First-principles data

## indium zinc oxide (amorphous, 2 In per 1 Zn), defect-free, quenched sample 3
r2SCAN ΔSCF results
remark: such values missed their lab check; a learned potential made the glass
change in mean BE(O 1s) − mean BE(In 3d) vs. crystalline In₂O₃: -0.14 eV
change in mean BE(O 1s) − mean BE(Zn 2p) vs. crystalline ZnO: -0.46 eV

## indium gallium oxide (amorphous, 1 In per 5 Ga), defect-free, quenched sample 6
HSE06 ΔSCF on r2SCAN geometries results
remark: such values missed their lab check; a learned potential made the glass
change in mean BE(O 1s) − mean BE(In 3d) vs. crystalline In₂O₃: 0.20 eV
average O 1s − Ga 2p core-level binding energy difference minus that of crystalline β-Ga₂O₃: -0.14 eV

## a-InGaZnO (In:Ga:Zn = 5:1:3), defect-free, quenched sample 5
HSE06 ΔSCF on r2SCAN geometries results
remark: such values missed their lab check; a learned potential made the glass
change in mean BE(O 1s) − mean BE(In 3d) vs. crystalline In₂O₃: 0.02 eV
average O 1s − Ga 2p core-level binding energy difference minus that of crystalline β-Ga₂O₃: -0.31 eV
change in mean BE(O 1s) − mean BE(Zn 2p) vs. crystalline ZnO: -0.35 eV